First-principles data

Formula & Space group & Case & Theory & Remark & Surface energy [J/m²] \\
\hline
GaZr$_6$N$_3$(30$\bar{1}$) surface & P2$_1$/m & - & DFT (LDA) & - & 1.86 \\
Ta$_2$NbC$_2$(01$\bar{1}$5) surface & R$\bar{3}$m & - & DFT (r2SCAN) & - & 2.16 \\
Hf$_4$NbN$_5$(10$\bar{1}$4) surface & R$\bar{3}$m & - & DFT (r2SCAN) & - & 1.95 \\
Cu$_2$CdGeTe$_3$S(010) surface & Cm & - & r²SCAN+rVV10 & - & 0.61 \\
La2Mn3ZnGe4 & P42/mcm & (201) surface & DFT (r2SCAN) & - & 1.25 \\
Sr$_4$Ca$_{11}$VO$_{16}$(100) surface & I4/mmm & - & DFT (r2SCAN) & may be polar & 0.68 \\
Fe$_3$Pt$_4$Ga(112) surface & Pmmm & - & DFT (r2SCAN) & - & 1.57 \\
BaAuSn3 & I4mm & (110) surface & DFT (LDA) & - & 0.71 \\
Ce$_2$SnO$_2$(102) surface & I4/mmm & - & DFT (r2SCAN) & - & 0.84 \\
WNiP$_2$(0001) surface & P6$_3$/mmc & non-spin-polarized & DFT (r2SCAN) & - & 1.86 \\
SiSeS & P21/c & (100) surface & r²SCAN+rVV10 & - & 0.11 \\
Ba$_8$Ag$_7$SnTe$_8$F$_8$(011) surface & F222 & - & r²SCAN+rVV10 & perhaps lowered by a distortion & 0.59 \\
Th$_5$Si$_4$(201) surface & P4$_1$2$_1$2 & - & DFT (r2SCAN) & - & 1.37 \\
LiCe3S6 & Cmc21 & (111) surface & r²SCAN+rVV10 & - & 0.67 \\
SrCu2SnSe4 & I-4 & (101) surface & DFT (r2SCAN) & - & 0.21 \\
Nb3Ni3Ga2 & Cmcm & (021) surface, no spin & DFT (r2SCAN) & perhaps lowered by a distortion & 2.27 \\
TbFe2Al (10-10) & P-3m1 & - & DFT (r2SCAN) & - & 1.42 \\
BiScS$_2$(10$\bar{1}$) surface & C2/c & - & r²SCAN+rVV10 & - & 0.56 \\
Ta3Si & P42/n & (110) surface & DFT (PBEsol) & - & 2.52 \\
BaIBr & Pnma & (201) surface & r²SCAN+rVV10 & - & 0.39 \\
Y$_4$SbTe$_3$(010) surface & Cmmm & - & DFT (r2SCAN) & - & 0.44 \\
Zr2O & P312 & (2-1-12) surface & DFT (PBEsol) & - & 1.88 \\
ordered Hf$_{0.5}$Zr$_{0.5}$(20$\bar{2}$3) surface & P$\bar{6}$m2 & - & DFT (LDA) & - & 1.99 \\
ZnBeS2 & R3m & (11-20) surface & DFT (r2SCAN) & - & 0.50 \\